First-principles data

* cubic BAs (space group F-43m): PBEsol on HSE06 bands + spin-orbit coupling 300 K electron mobility averaged over x, y and z 1521 cm²/(V s), electron mobility parallel to the applied stress at 300 K 1521 cm²/(V s), average electron mobility perpendicular to the stress at 300 K 1521 cm²/(V s), p-type carrier mobility at 300 K (orientational average) 2387 cm²/(V s), 300 K mobility of holes in the loading direction 2387 cm²/(V s), 300 K mobility of holes averaged over directions perpendicular to the stress 2387 cm²/(V s)
* SnGe₂ (space group P3̄m1, no. 164), biaxially strained by +1% in the (0001) plane: BEEF-vdW volume 29.1 Å³/atom
* InAlO3 (space group R3m), +0.5% uniaxial strain along [11-20]: DD-PBE0 computed E_g 4.59 eV
* Ca₂Li₂BrCl₅ (space group P1, no. 1): DFT (PBEsol) electron effective mass m* 0.41 m0